Calculations on a neutral K vacancy in KRuO3 (R-3) (70-atom cell) with r2SCAN meta-GGA (remark: doubtful: the cells may differ in a second way, such as a distortion that only some of them made, so their differences needn't come from the stated change) yield a mean density of states in a window of roughly ±0.4 eV centred on E_F of 0.355 states/eV per atom.
With TM, we obtain for a neutral vacant yttrium site in YNi4Sb2 (P42/mnm) (28-atom host supercell) a mean density of states in a window of roughly ±0.4 eV centred on E_F of 0.872 states/eV per atom.
Calculations on niobium replacing tantalum in TaIrCo (P63/mmc) (8.33% Nb doping) with r2SCAN meta-GGA yield a mean density of states in a window of roughly ±0.4 eV centred on E_F of 0.642 states/eV per atom.
Calculations on Ge substituting for C (next to 3 Nb and 1 Si) in ZrNb2Si2C5 (P3m1) (1 in 20) with rVV10 yield a mean density of states in a window of roughly ±0.4 eV centred on E_F of 0.290 states/eV per atom.
Calculations on a neutral H interstitial in Mn2Zn5Ga (Pbam) (32-atom cell) with r2SCAN meta-GGA yield a mean density of states in a window of roughly ±0.4 eV centred on E_F of 0.354 states/eV per atom, a spin polarization ratio near the Fermi energy of -30.85 %, a cell spin magnetic moment of 24.73 Bohr magnetons and a largest on-site spin moment of 3.527 Bohr magnetons.
With DFT-LDA, we obtain for Hf2Cu3Ga (Fmmm) a mean density of states in a window of roughly ±0.4 eV centred on E_F of 0.701 states/eV per atom.
Calculations on manganese replacing silicon in 1T-silicon ditelluride (P-3m1) (site fraction 1/9) with r2SCAN meta-GGA (remark: doubtful) yield a mean density of states in a window of roughly ±0.4 eV centred on E_F of 0.325 states/eV per atom and a cell spin magnetic moment of 2.643 Bohr magnetons.
With DFT (PBEsol), we obtain for a neutral Pt vacancy (next to 4 Pd and 8 Pt) in Pt6PdSn (P4/mmm) (32-atom cell) a mean density of states in a window of roughly ±0.4 eV centred on E_F of 1.037 states/eV per atom.
With r2SCAN meta-GGA, we obtain for palladium replacing cobalt in L12 VCo3 (site fraction 1/24) a mean density of states in a window of roughly ±0.4 eV centred on E_F of 0.814 states/eV per atom.
With DFT (PBEsol), we obtain for cadmium replacing aluminum in TiMo5Al2 (P-4m2) (site fraction 1/8) a mean density of states in a window of roughly ±0.4 eV centred on E_F of 0.710 states/eV per atom.
Calculations on Ag substituting for Rh (next to 8 Rh and 4 V) in VRh6Ga (P4/mmm) (1 in 24) with r2SCAN meta-GGA yield a mean density of states in a window of roughly ±0.4 eV centred on E_F of 0.796 states/eV per atom.
Calculations on iron replacing palladium (site 1 of 3) in Pd3CuSe6 (R3) (site fraction 1/12) with DFT-LDA yield a mean density of states in a window of roughly ±0.4 eV centred on E_F of 0.505 states/eV per atom.